First-principles data

Crystal & Symmetry & Functional & Result \\
\hline
Sc$_5$CN$_4$ & #87 & DFT-r2SCAN & r2SCAN electron-phonon resistivity at room temperature in the lowest-resistivity direction, including any SOC correction 10.01 μΩ cm \\
Sc$_3$Mg$_2$Zr & #123 & DFT-r2SCAN & r2SCAN electron-phonon resistivity at room temperature in the lowest-resistivity direction, including any SOC correction 35.71 μΩ cm \\
KBa$_2$Nb$_3$O$_9$ & #164 & DFT-r2SCAN & r2SCAN electron-phonon resistivity at room temperature in the lowest-resistivity direction, including any SOC correction 14.06 μΩ cm \\
La$_3$CoZn & #12 & DFT-r2SCAN & r2SCAN electron-phonon resistivity at room temperature in the lowest-resistivity direction, including any SOC correction 152.94 μΩ cm \\
Sr$_2$PdGa$_3$ & #187 & DFT-r2SCAN & r2SCAN electron-phonon resistivity at room temperature in the lowest-resistivity direction, including any SOC correction 23.58 μΩ cm \\
In$_6$Se$_3$S$_2$ & #166 & DFT-r2SCAN & r2SCAN electron-phonon resistivity at room temperature in the lowest-resistivity direction, including any SOC correction 87.80 μΩ cm \\
Zr3O2 & R-3c & DFT-r2SCAN & r2SCAN electron-phonon resistivity at room temperature in the lowest-resistivity direction, including any SOC correction 56.12 μΩ cm \\
ScTi$_4$N$_4$ & #87 & DFT-r2SCAN & r2SCAN electron-phonon resistivity at room temperature in the lowest-resistivity direction, including any SOC correction 16.48 μΩ cm \\
Pd$_5$InP & #123 & DFT-r2SCAN & r2SCAN electron-phonon resistivity at room temperature in the lowest-resistivity direction, including any SOC correction 9.43 μΩ cm \\
CaAg$_2$Si$_2$ & #139 & DFT-r2SCAN & r2SCAN electron-phonon resistivity at room temperature in the lowest-resistivity direction, including any SOC correction 6.79 μΩ cm \\
NdPd3Se4 & Pm-3n & DFT-r2SCAN & r2SCAN electron-phonon resistivity at room temperature in the lowest-resistivity direction, including any SOC correction 86.99 μΩ cm \\
V$_2$C & #164 & DFT-r2SCAN & r2SCAN electron-phonon resistivity at room temperature in the lowest-resistivity direction, including any SOC correction 21.37 μΩ cm \\
Ti$_6$O & #163 & DFT-r2SCAN & r2SCAN electron-phonon resistivity at room temperature in the lowest-resistivity direction, including any SOC correction 88.40 μΩ cm \\
Zr$_2$N & #136 & DFT-r2SCAN & r2SCAN electron-phonon resistivity at room temperature in the lowest-resistivity direction, including any SOC correction 15.55 μΩ cm \\
CaZn5 & P6/mmm & DFT-r2SCAN & r2SCAN electron-phonon resistivity at room temperature in the lowest-resistivity direction, including any SOC correction 9.38 μΩ cm \\
Ti6C2O & P42/mnm & DFT-r2SCAN & r2SCAN electron-phonon resistivity at room temperature in the lowest-resistivity direction, including any SOC correction 27.45 μΩ cm; phonon-limited resistivity–density product at room temperature 186.8 μΩ cm g/cm³ \\